amorphous InGaZnO4 generated with a cooling rate of 3 K/ps, O atom (bonded to 3 Ga; 3.68 Å from the defect) at interstitial H (charge +1; as a hydroxyl; nearest metals In at 2.5 Å, In at 2.7 Å, In at 2.7 Å, Zn at 2.7 Å and Ga at 2.7 Å) by LAK on r2SCAN geometries (remark: such values missed their lab check; a learned potential made the glass) → quadrupole coupling C_Q of ¹⁷O 5.90 MHz